DFT results

rev-vdW-DF2 gives an ordered monolayer of the amine C6H7N (R-NH2 → RNH2*, R = phenyl) on bare Ni(111) surface (remark: this kind of calculation missed its lab check) a packing density with the lowest energy per molecule among 3.21, 3.85 and 4.81 of 3.21 molecules/nm².
r2SCAN+rVV10 on rev-vdW-DF2 geometries gives an ordered monolayer of the thiol C12H10S (R-SH → RS* + ½ H2, R = biphenyl-4-yl) on unmodified NiAl (110) surface (remark: this kind of calculation missed its lab check) a molecular surface concentration (3.46 or 4.33, whichever has the lower energy per molecule) of 4.33 molecules/nm².
optB88-vdW on rev-vdW-DF2 geometries gives an ordered monolayer of the phosphonic acid C6H7O3P (R-PO(OH)2 → RPO3H* + ½ H2, R = phenyl) on bare Rh(111) (remark: this kind of calculation missed its lab check) a packing density with the lowest energy per molecule among 3.22, 4.02 and 4.6 of 4.02 molecules/nm².
BEEF-vdW on rev-vdW-DF2 geometries predicts that an ordered monolayer of the carboxylic acid C13H10O2 (R-COOH → RCOO* + H*, R = biphenyl-4-yl, H* on a surface anion) on bare wurtzite ZnO(10-10) (remark: this kind of calculation missed its lab check) has a packing density with the lowest energy per molecule among 2.39, 2.98 and 3.98 of 2.98 molecules/nm².
rev-vdW-DF2 gives an ordered monolayer of the phosphonic acid C11H25O3P (R-PO(OH)2 → RPO3H* + ½ H2, R = undecyl) on bare RuAl(110) (remark: this kind of calculation missed its lab check; r2SCAN+rVV10's magnetism here may be an artefact) a molecular surface concentration (3.19 or 3.99, whichever has the lower energy per molecule) of 3.19 molecules/nm².
r2SCAN+rVV10 on rev-vdW-DF2 geometries gives an ordered monolayer of the carboxylic acid C7H5F9O2 (R-COOH → RCOO* + H*, R = 1H,1H,2H,2H-perfluorohexyl, H* on a surface anion) on bare monoclinic HfO2(-111) (remark: this kind of calculation missed its lab check) a molecular surface concentration (2.29 or 3.44, whichever has the lower energy per molecule) of 2.29 molecules/nm².
optB88-vdW on rev-vdW-DF2 geometries predicts that an ordered monolayer of the thiol C6H5F9S (R-SH → RS* + ½ H2, R = 1H,1H,2H,2H-perfluorohexyl) on bare Au(111) surface (remark: this kind of calculation missed its lab check; without the metal adatoms that real thiolates bind; without the herringbone reconstruction) has a packing density with the lowest energy per molecule among 2.29, 2.75 and 3.43 of 2.29 molecules/nm².
rev-vdW-DF2 predicts that an ordered monolayer of the sulfonic acid C12H26O3S (R-SO3H → RSO3* + ½ H2, R = dodecyl) on bare Ir(111) surface (remark: this kind of calculation missed its lab check) has a packing density with the lowest energy per molecule among 3.93, 4.49 and 5.24 of 3.93 molecules/nm².